Task: estimate the r²SCAN+rVV10 result for PbSnGe$_{2}$Te$_{6}$ (P312) (remark: doubtful: the cell and its end members may not have kept one structure).
Answer: energy of mixing ΔE$_{mix}$ (reference states: SnGeTe$_{3}$ and PbGeTe$_{3}$, both in space group P-31m) -15.67 meV/atom